formula, system, theory, remark, ΔE_ads relative to the clean surface (positive = weaker adsorption) [eV]
Al(CH3)2Cl adsorbed on a NiAl(110) surface terminated by aluminum and nickel and already carrying 3.7 cyclopentadienyl ligands per square nanometer, 1.64 nm² cell, rev-vdW-DF2, this method missed its lab check on clean surfaces; the clean surface's cell may differ in width; it binds differently on the clean surface, 0.45
CH3O adsorbed on Mo(110) precovered with 1.1 PhMe per nm², 1.75 nm² cell, RPBE//rev-vdW-DF2, the same calculation in rev-vdW-DF2 missed its lab check on clean surfaces; the clean surface's cell may differ in width, 0.10
HCOO on the Ru(0001) surface at a cod precoverage of 1.3 molecules nm⁻², "1.59 nm² cell, cod: 1,5-cyclooctadiene", rev-vdW-DF2, this method missed its lab check on clean surfaces; the clean surface's cell may differ in width, -0.02
NH3 on Ir(211) in the presence of preadsorbed Cp (1.6 × 10¹⁴ cm⁻²), 1.82 nm² cell, RPBE//rev-vdW-DF2, the same calculation in rev-vdW-DF2 missed its lab check on clean surfaces; the clean surface's cell may differ in width, 0.30
SiH4 adsorbed on the Co/Si-terminated (100) surface of CoSi at an acetylacetonate precoverage of 2.6 nm⁻², "1.56 nm² cell, acac: acetylacetonate", r2SCAN+rVV10//rev-vdW-DF2, the same calculation in rev-vdW-DF2 missed its lab check on clean surfaces; it may split as it lands; the slab's lower magnetic state isn't used; the clean surface's cell may differ in width, 0.42
TaI5* on Al-terminated Al3Ta(110) precovered by C2H5* at 5.0 nm⁻², 1.4 nm² cell, RPBE//rev-vdW-DF2, the same calculation in rev-vdW-DF2 missed its lab check on clean surfaces; an adsorbed state may be short-lived; it binds differently on the clean surface, 1.56
Rh(EtCp)(CO)2 adsorbed on Rh(111) precovered with 10.2 O per nm², 1.57 nm² cell, r2SCAN+rVV10//rev-vdW-DF2, the same calculation in rev-vdW-DF2 missed its lab check on clean surfaces; it may split as it lands; the slab's lower magnetic state isn't used, 0.73
SiH3SiH2 adsorbed on Si-terminated TaSi2(10-12) precovered with 6.5 I per nm², 1.53 nm² cell, rev-vdW-DF2, this method missed its lab check on clean surfaces; the surface itself rearranges; an adsorbed state may be short-lived; the search may have missed a lower arrangement of the layer; the clean surface was searched harder than the layer, 2.02
Ti(N(CH3)2)2Cl2 adsorbed on Si-terminated C54-TiSi2(111) precovered with 7.3 CH3 per nm², 1.36 nm² cell, rev-vdW-DF2, this method missed its lab check on clean surfaces; the surface itself rearranges; the layer rearranges into a lower form than its reference; an adsorbed state may be short-lived; the layer has a lower arrangement that the search missed; may include a further rebuilding of the surface; it binds differently on the clean surface, 1.35
Ir(CH2CHCH) adsorbed on Si-terminated IrSi(011) (axes b < a < c) precovered with 15.3 Si per nm², 1.57 nm² cell, RPBE//rev-vdW-DF2, the same calculation in rev-vdW-DF2 missed its lab check on clean surfaces; the surface itself rearranges; the layer is metastable; it binds differently on the clean surface, -1.89
H2 on Al/Sc-terminated Al3Sc(111) with 16.4 preadsorbed Al atoms/nm², 1.16 nm² cell, RPBE//rev-vdW-DF2, the same calculation in rev-vdW-DF2 missed its lab check on clean surfaces; it binds differently on the clean surface, 0.10
SiHCl3* on Si-terminated Mo3Si(110) precovered by PF3* at 3.7 nm⁻², 1.35 nm² cell, optB88-vdW//rev-vdW-DF2, the same calculation in rev-vdW-DF2 missed its lab check on clean surfaces; it binds differently on the clean surface, -0.17
SiH3N(CH3)2 on Si-terminated NbSi2(10-12) with 13.7 preadsorbed Si atoms per nm², 1.53 nm² cell, optB88-vdW//rev-vdW-DF2, the same calculation in rev-vdW-DF2 missed its lab check on clean surfaces; the surface itself rearranges; an adsorbed state may be short-lived; it may split as it lands; the layer has a lower arrangement that the search missed; it binds differently on the clean surface, 0.49
SiHCl3 on the Si-terminated tetragonal MoSi2(112) surface at an initial Mo coverage of 19.4 atoms/nm², 1.24 nm² cell, RPBE//rev-vdW-DF2, the same calculation in rev-vdW-DF2 missed its lab check on clean surfaces; an adsorbed state may be short-lived; it may split as it lands; it binds differently on the clean surface, -0.43
AlI3 adsorbed on Al-terminated θ-CuAl2(001) precovered with 2.2 dmap per nm², "1.83 nm² cell, dmap: 1-dimethylamino-2-propoxide", optB88-vdW//rev-vdW-DF2, the same calculation in rev-vdW-DF2 missed its lab check on clean surfaces; the surface itself rearranges; an adsorbed state may be short-lived; the clean surface's cell may differ in width, -0.02
SiH3N(CH3)2 on Si-terminated CoSi2(111) with 3.4 acac nm⁻² preadsorbed, "1.49 nm² cell, acac: acetylacetonate", RPBE//rev-vdW-DF2, the same calculation in rev-vdW-DF2 missed its lab check on clean surfaces; the surface itself rearranges; the layer rearranges into a lower form than its reference; an adsorbed state may be short-lived; it may split as it lands; the layer has a lower arrangement that the search missed; the clean surface's cell may differ in width; it binds differently on the clean surface, 0.09